In-Ga-O in the amorphous phase (In:Ga at. ratio 1:5), O atom (of those within 4 Å) whose 1s level changes most at an O vacancy (charge +2) | HSE06 ΔSCF on r2SCAN geometries (remark: not checked against measurements; a learned potential made the glass; some sites aren't minima in HSE06; most sites include a lasting rearrangement of the glass) | scatter (1σ) of the core-level O 1s binding-energy shift (over 38 sites): 0.66 eV